Computed values

* RuPtAgAl in F-43m: DFT-PBEsol mean Fermi velocity 2.433 10⁵ m/s, spin polarisation near the Fermi level -18.02 %, largest spin moment on one atom 0.478 μB